Simulation summary

formula, space group, system, theory, computed VBM–CBM gap [eV], measured
SnCaBa, "P4/nmm, #129", -, optB88-vdW, 0.20, -
RhIrTiMg, "F-43m, #216", -, HSE06, 0.00, -
TiNiPtAl, F-43m, at 8 GPa, PBEsol, 0.00, -
B3AlP3As, "Amm2, #38", -, HSE06, 0.50, -
Be5STe4, R3m, "+2% biaxial strain in the (10-10) plane, other dimensions held", HSE06, 2.37, -
Pb2CuNi, "P-3m1, #164", lattice parameters set to NiCuSb2 values, HSE06, 0.00, -
PtAu, R-3m, -, optB88-vdW, 0.00, "Au0.5Pt0.5 (alloy): band gap = 0 eV (metallic, no gap)"
dinickel silicide, "Pmmn, #59", lattice parameters set to Ni2Ge values, HSE06, 0.00, "unstrained Ni2Si (Pnma): band gap = 0 eV (metallic, no gap)"